{"formula": "Tl₂HgHfS₄", "sg": "I4̄2m, no. 121", "xc": "r²SCAN+rVV10", "energy of formation [eV/atom]": -0.84}
{"formula": "ThPuTe₂", "sg": "Fm3̄m, no. 225", "xc": "r2SCAN meta-GGA", "energy of formation [eV/atom]": -1.36}
{"formula": "NaTbHf₂O₆", "sg": "Imm2, no. 44", "xc": "r2SCAN meta-GGA", "energy of formation [eV/atom]": -3.54}
{"formula": "RbGeF₃", "sg": "R3c, no. 161", "xc": "GGA-PBEsol", "energy of formation [eV/atom]": -2.44}
{"formula": "Cs₄Bi₅Se₁₀", "sg": "C2/m, no. 12", "xc": "r²SCAN+rVV10", "energy of formation [eV/atom]": -0.80}
{"formula": "PtBr2", "sg": "Pnnm", "xc": "r²SCAN+rVV10", "energy of formation [eV/atom]": -0.23, "experimental value": "PtBr2 (phase not stated): formation enthalpy -0.283 eV/atom (298 K)"}
{"formula": "MgIn₃", "sg": "P4/mmm, no. 123", "xc": "GGA-PBE", "energy of formation [eV/atom]": -0.04}
{"formula": "K2CoMn2S4", "sg": "C222", "xc": "r²SCAN+rVV10", "energy of formation [eV/atom]": -1.13}